r2SCAN predicts that an In atom (bonded to 5 O and 1 H; to 5 O without the defect; 2.15 Å from the defect) at an O vacancy holding one H (charge -1; as H on metal; the missing O was bonded to 1 In, 1 Ga and 1 Zn; nearest metals Zn at 1.8 Å, In at 2.4 Å, Ga at 2.8 Å, In at 2.9 Å and Zn at 3.0 Å) in amorphous InGaZnO4 of low density (5.53 g/cm³) (remark: such values missed their lab check, which had only other elements; a learned potential made the glass; metals trap two of the electrons, and in HSE06 such forms are almost never as stable as charge +1; includes a lasting rearrangement of the glass) has a nuclear quadrupole interaction constant C_Q(¹¹⁵In) of 174 MHz and an EFG asymmetry parameter η of 0.80.
r2SCAN gives an In atom (with a share of the trapped electrons; neighbours O at 2.09, 2.14, 2.14 and 2.28 Å; nearest metal In at 3.08 Å; 1.81 Å from the defect) at an O vacancy holding one H (charge -1; as H on metal; the missing O was bonded to 3 In; nearest metals In at 1.8 Å, In at 1.9 Å, In at 2.2 Å, In at 3.5 Å and In at 3.5 Å) in amorphous In2O3 (remark: such values missed their lab check, which had only other elements; a learned potential made the glass; it may ionize in a larger cell; metals trap two of the electrons, and in HSE06 such forms are almost never as stable as charge +1) a nuclear quadrupole interaction constant C_Q(¹¹⁵In) of -219 MHz and an EFG asymmetry parameter η of 0.82.